| Formula | Symmetry | Functional | E$_{f}$ [eV atom⁻¹] | experimental value |
|---|---|---|---|---|
| Mg$_{5}$Hg$_{3}$ | No. 193 | r²SCAN | -0.23 | formation enthalpy -217 kJ/mol for Mg5Hg3 (298 K, Knudsen effusion mass spectrometry) |
| Ni$_{7}$Al$_{6}$Si$_{2}$ | No. 166 | r²SCAN | -0.58 | - |
| Tb$_{2}$Se$_{3}$ | No. 70 | r²SCAN+rVV10 | -2.19 | - |
| Sr12BiTa7O32 | P1 | HSE06 | -2.92 | - |
| wurtzite-derived CdGeN$_{2}$ | - | r²SCAN+rVV10 | -0.17 | - |
| Sc$_{2}$ZnSbI | No. 166 | r²SCAN | -0.96 | - |
| CuCd$_{3}$InS$_{5}$ | No. 5 | r²SCAN | -0.71 | - |
| TaW10Mo3As | P4/nmm | r²SCAN | -0.04 | - |
| Na$_{6}$LaSb$_{3}$ | No. 166 | r²SCAN | -0.73 | - |
| Na$_{3}$BO$_{3}$ | No. 14 | r²SCAN | -2.14 | - |
| GeIrO$_{4}$ | No. 65 | HSE06 | -1.17 | - |
| Sm$_{3}$IrIn$_{5}$ | No. 189 | r²SCAN | -0.65 | - |
| TiRh$_{3}$Ir$_{8}$ | No. 164 | r²SCAN | -0.25 | - |
| SrSmInSeS$_{3}$ | No. 62 | r²SCAN+rVV10 | -1.86 | - |
| Y$_{11}$PdW$_{12}$O$_{48}$ | No. 6 | r²SCAN+U | -2.79 | - |
| Ti$_{2}$MoAu$_{2}$ | No. 139 | r²SCAN | -0.40 | - |